amorphous InGaZnO_x (In/Ga/Zn molar ratio 2/1/3), Zn atom (bonded to 4 O; to 5 O without the defect; 2.13 Å from the defect) at interstitial H (charge -1; as a hydroxyl; nearest metals Zn at 2.1 Å, Zn at 2.3 Å, Zn at 2.4 Å, In at 2.5 Å and In at 2.7 Å) by r2SCAN (remark: such values missed their lab check; a learned potential made the glass; the structure isn't a minimum in HSE06; metals trap two of the electrons, and in HSE06 such forms are almost never as stable as charge +1; includes a lasting rearrangement of the glass) → ⁶⁷Zn quadrupole coupling constant (C_Q) -19.2 MHz, asymmetry parameter η of the electric field gradient tensor 0.80